Calculated properties

## MoO3 (molybdenum oxide) (#9)
PET-MAD-S 1.6 (machine-learned potential) results
remark: without LO-TO splitting
highest zone-center phonon: 979 cm-1
lab value: MoO3 (Pnma): highest zone-centre phonon 1004 cm⁻¹ (298 K, b_u Mo-O1 stretch, infrared spectroscopy)